Simulation summary

* α′-InAg3 [No. 221]: WC (remark: doubtful) average DOS within approximately ±0.2 eV of the Fermi level 0.299 states/eV per atom
* tetragonal Ti3Ru2 [No. 139]: r²SCAN average DOS within approximately ±0.2 eV of the Fermi level 0.460 states/eV per atom, polycrystalline shear modulus in the Voigt-Reuss-Hill approximation 103.2 GPa, aggregate Young's modulus Y (VRH) 263.2 GPa, elastic stiffness c11 398.3 GPa, elastic stiffness c12 92.38 GPa, elastic stiffness c13 112.0 GPa
* hexagonal Pd5Sr [No. 191], same cell size and shape as SrAg5: rev-vdW-DF2 average DOS within approximately ±0.2 eV of the Fermi level 1.178 states/eV per atom
* 3R-CaSi2: r²SCAN average DOS within approximately ±0.2 eV of the Fermi level 0.189 states/eV per atom, average Fermi velocity 4.025 10⁵ m/s, orientationally averaged unscreened plasma frequency 2.074 eV, bare in-plane plasma frequency ωp,ab 1.809 eV, Drude plasma frequency for light polarized along c 2.521 eV, direction-averaged resistivity scaling figure of merit (ρ0λ) 50.16 10⁻¹⁶ Ω m²
* NbWSi4 [P4/mmm], on the lattice of VWSi4: GGA-PBE average DOS within approximately ±0.2 eV of the Fermi level 0.225 states/eV per atom
* TiTaNbAl5 [P4/mmm]: GGA-PBEsol average DOS within approximately ±0.2 eV of the Fermi level 0.360 states/eV per atom, polycrystalline shear modulus in the Voigt-Reuss-Hill approximation 76.19 GPa, aggregate Young's modulus Y (VRH) 191.8 GPa, elastic stiffness c11 195.3 GPa, elastic stiffness c12 143.2 GPa, elastic stiffness c13 71.23 GPa
* trigonal Sn2PdAg [No. 164], same cell size and shape as AgCuSn2: GGA-PBEsol average DOS within approximately ±0.2 eV of the Fermi level 0.391 states/eV per atom, average Fermi velocity 9.208 10⁵ m/s, orientationally averaged unscreened plasma frequency 7.059 eV, bare in-plane plasma frequency ωp,ab 7.628 eV, Drude plasma frequency for light polarized along c 5.754 eV, direction-averaged resistivity scaling figure of merit (ρ0λ) 10.58 10⁻¹⁶ Ω m²
* trigonal NbZr2CN2 [No. 164], same cell size and shape as Zr2VCN2: r²SCAN average DOS within approximately ±0.2 eV of the Fermi level 0.280 states/eV per atom, orientationally averaged unscreened plasma frequency 6.117 eV, bare in-plane plasma frequency ωp,ab 6.126 eV, Drude plasma frequency for light polarized along c 6.100 eV, direction-averaged resistivity scaling figure of merit (ρ0λ) 10.33 10⁻¹⁶ Ω m², resistivity–mean free path product in the basal plane 9.774 10⁻¹⁶ Ω m²
* NiRu [P4/mmm]: r²SCAN average DOS within approximately ±0.2 eV of the Fermi level 1.237 states/eV per atom, average Fermi velocity 4.031 10⁵ m/s, orientationally averaged unscreened plasma frequency 7.617 eV, bare in-plane plasma frequency ωp,ab 7.779 eV, Drude plasma frequency for light polarized along c 7.283 eV, direction-averaged resistivity scaling figure of merit (ρ0λ) 4.484 10⁻¹⁶ Ω m²
* Pd: vdW-DF2 average DOS within approximately ±0.2 eV of the Fermi level 2.451 states/eV per atom, average Fermi velocity 2.390 10⁵ m/s, polycrystalline shear modulus in the Voigt-Reuss-Hill approximation 22.31 GPa, aggregate Young's modulus Y (VRH) 62.55 GPa, elastic stiffness c11 118.3 GPa, elastic stiffness c12 100.8 GPa; vs experiment: shear modulus = 48.1 GPa (293 K), Young's modulus = 123 GPa (polycrystal, 293 K), C11 = 227 GPa (single crystal), C12 = 177.1 GPa (single crystal, 293 K, ultrasonic)
* tetragonal Au2Y [No. 139], same cell size and shape as ScAu2: LDA average DOS within approximately ±0.2 eV of the Fermi level 0.322 states/eV per atom, average Fermi velocity 6.954 10⁵ m/s
* cubic Sn3Y: r²SCAN (remark: doubtful) average DOS within approximately ±0.2 eV of the Fermi level 0.467 states/eV per atom